Computed values

| Crystal | Space group | Method | Remark | Net magnetic moment [μB per atom] |
|---|---|---|---|---|
| ScTa3C4 | No. 221 | r2SCAN meta-GGA | - | 0.0 |
| Ba3Ni2NbO9 | No. 8 | r²SCAN+U | the magnetic order is undecided | 0.1 |
| Ba3GeSe | R3c | r²SCAN+rVV10 | - | 0.0 |
| RbMnBrCl3 | R3 | r2SCAN meta-GGA | - | 0.7 |
| AgTe2I | No. 5 | r²SCAN+rVV10 | - | 0.0 |
| GdB2C | I41/amd | r2SCAN meta-GGA | - | 0.0 |
| Na2V2As2O | No. 139 | r2SCAN meta-GGA | - | 0.0 |
| Ca3PbSe4 | No. 123 | vdW-DF-cx | - | 0.0 |